First-principles data

1. OH-terminated amorphous SiO2 (4.1 OH nm⁻²), methoxo(methyl)bis(methylcyclopentadienyl)hafnium adsorbed on a full inhibitor layer of (dimethylamino)trimethylsilane (bound by SiMe3(NMe2) + H* → SiC3H9* + C2H7N; 2.8 per nm²), less one molecule per cell,, 10 Pa gas pressure, 1.45 nm² cell: transition-state theory on HSE06-D3(BJ)//r²SCAN+rVV10 (remark: not checked against measurements; one patch of a glass that a learned potential made; the slab has a lower form; with estimated vibrations) log10 of the equilibrium fractional coverage by the intact molecule at 250 °C, ignoring reactions -5.7
2. clean (110) facet of W, WCl5 adsorbed on a full inhibitor layer of aniline (bound by aniline → C6H6N* + ½ H2; 2.0 per nm²), less one molecule per cell,, 10 Pa gas pressure, 1.48 nm² cell: transition-state theory on optB88-vdW//r²SCAN+rVV10 (remark: not checked against measurements; with estimated vibrations) log10 of the equilibrium fractional coverage by the intact molecule at 400 °C, ignoring reactions 0.0
3. clean (0001) facet of Ru, (2,4-dimethylpentadienyl)(ethylcyclopentadienyl)ruthenium adsorbed, 10 Pa gas pressure, 1.01 nm² cell: transition-state theory on optB88-vdW//r²SCAN+rVV10 (remark: not checked against measurements; crowded by its periodic images; the adsorbed molecule has a nearly broken bond) log10 of the equilibrium fractional coverage by the intact molecule at 250 °C, ignoring reactions 0.0
4. non-crystalline Si3N4 with 4.3 surface NH2 and 4.3 surface NH per square nanometer, tricarbonyl(cycloheptatriene)molybdenum adsorbed on a full inhibitor layer of acetylacetone (enol) (bound by Hacac + NH2* → C5H7O2* + NH3; 3.4 per nm²), less one molecule per cell,, 10 Pa gas pressure, 1.16 nm² cell: transition-state theory on optB88-vdW//r²SCAN+rVV10 (remark: not checked against measurements; one patch of a glass that a learned potential made; the slab has a lower form; with estimated vibrations) log10 of the equilibrium fractional coverage by the intact molecule at 250 °C, ignoring reactions -4.7
5. OH-terminated amorphous HfO2 (6.7 OH nm⁻²), MoO2Br2 adsorbed, 10 Pa gas pressure, 1.19 nm² cell: transition-state theory on ωB97M-V//r²SCAN+rVV10 (remark: not checked against measurements; one patch of a glass that a learned potential made) log10 of the equilibrium fractional coverage by the intact molecule at 250 °C, ignoring reactions 0.0
6. OH-terminated amorphous Al2O3 (7.2 OH nm⁻²), SiH4 adsorbed, 10 Pa gas pressure, 1.11 nm² cell: transition-state theory on r²SCAN+rVV10 (remark: not checked against measurements; includes a surface proton's move; one patch of a glass that a learned potential made; the slab has a lower form) log10 of the equilibrium fractional coverage by the intact molecule at 250 °C, ignoring reactions -6.9
7. clean TiN(100), tricarbonyl(trimethylenemethane)ruthenium adsorbed on a full inhibitor layer of 1,2,4-triazole (bound by triazole → C2H2N3* + ½ H2; 5.6 per nm²), less one molecule per cell,, 10 Pa gas pressure, 1.78 nm² cell: transition-state theory on optB88-vdW//r²SCAN+rVV10 (remark: not checked against measurements; with estimated vibrations) log10 of the equilibrium fractional coverage by the intact molecule at 250 °C, ignoring reactions -4.7
8. hydroxylated monoclinic ZrO2(-111) facet bearing 4.5 bridging OH groups per square nanometer, tricarbonyl(trimethylenemethane)ruthenium adsorbed on a full inhibitor layer of (dimethylamino)trimethylsilane (bound by SiMe3(NMe2) + H* → SiC3H9* + C2H7N; 3.0 per nm²), less one molecule per cell,, 10 Pa gas pressure, 1.33 nm² cell: transition-state theory on optB88-vdW//r²SCAN+rVV10 (remark: not checked against measurements; with estimated vibrations) log10 of the equilibrium fractional coverage by the intact molecule at 250 °C, ignoring reactions -4.0
9. amorphous WO3 with 4.1 × 10¹⁴ OH/cm² (model of W native oxide), MoCl5 adsorbed on a full inhibitor layer of bis(dimethylamino)dimethylsilane (bound by SiMe2(NMe2)2 + 2 H* → SiC4H13N* + C2H7N; 2.0 per nm²), less one molecule per cell,, 10 Pa gas pressure, 1.46 nm² cell: transition-state theory on r²SCAN+rVV10 (remark: not checked against measurements; one patch of a glass that a learned potential made; with estimated vibrations) log10 of the equilibrium fractional coverage by the intact molecule at 400 °C, ignoring reactions -0.3
10. Cu2O(100) with bridging OH at an areal density of 5.6/nm², standing in for copper's native oxide, tetrakis(dimethylamido)hafnium adsorbed on a full inhibitor layer of bis(dimethylamino)dimethylsilane (bound by SiMe2(NMe2)2 + H* → SiC4H12N* + C2H7N; 1.4 per nm²), less one molecule per cell,, 10 Pa gas pressure, 1.43 nm² cell: transition-state theory on rev-vdW-DF2//r²SCAN+rVV10 (remark: not checked against measurements; with estimated vibrations) log10 of the equilibrium fractional coverage by the intact molecule at 250 °C, ignoring reactions -7.6
11. a-Si2N2O with NH2, OH and NH surface densities of 1.7, 3.4 and 3.4 nm⁻², MoF6 adsorbed, 10 Pa gas pressure, 1.18 nm² cell: transition-state theory on r²SCAN+rVV10 (remark: not checked against measurements; includes a surface proton's move; one patch of a glass that a learned potential made; the slab has a lower form) log10 of the equilibrium fractional coverage by the intact molecule at 250 °C, ignoring reactions -2.9
12. OH-terminated amorphous Ta2O5 (4.7 OH nm⁻²), (2,4-dimethylpentadienyl)(ethylcyclopentadienyl)ruthenium adsorbed, 10 Pa gas pressure, 1.27 nm² cell: transition-state theory on ωB97M-V//r²SCAN+rVV10 (remark: not checked against measurements; one patch of a glass that a learned potential made; the slab has a lower form) log10 of the equilibrium fractional coverage by the intact molecule at 250 °C, ignoring reactions -0.8
13. clean (110) facet of Mo, tetrakis(dimethylamido)zirconium adsorbed, 10 Pa gas pressure, 1.12 nm² cell: transition-state theory on optB88-vdW//r²SCAN+rVV10 (remark: not checked against measurements; crowded by its periodic images) log10 of the equilibrium fractional coverage by the intact molecule at 250 °C, ignoring reactions 0.0
14. clean (100) facet of Cu, aniline adsorbed, 10 Pa gas pressure, 1.01 nm² cell: transition-state theory on r²SCAN+rVV10 log10 of the equilibrium fractional coverage by the intact molecule at 250 °C, ignoring reactions -0.3
15. clean (111) facet of Pt, MoCl5 adsorbed on a full inhibitor layer of acetic acid (bound by AcOH → C2H3O2* + ½ H2; 7.2 per nm²), less one molecule per cell,, 10 Pa gas pressure, 1.67 nm² cell: transition-state theory on r²SCAN+rVV10 (remark: not checked against measurements; each molecule is taken to wait as the bound ion; the adsorbed precursor is ionized, so this holds only at about one per cell; with estimated vibrations) log10 of the equilibrium fractional coverage by the intact molecule at 400 °C, ignoring reactions -1.6
16. OH-terminated amorphous InGaZnO4 (6.9 OH nm⁻²), bis(ethylcyclopentadienyl)ruthenium adsorbed on a full inhibitor layer of butanethiol (bound by BuSH + OH* → C4H9S* + H2O; 5.2 per nm²), 10 Pa gas pressure, 1.16 nm² cell: transition-state theory on r²SCAN+rVV10 (remark: not checked against measurements; one patch of a glass that a learned potential made; the slab has a lower form; with estimated vibrations) log10 of the equilibrium fractional coverage by the intact molecule at 250 °C, ignoring reactions -8.5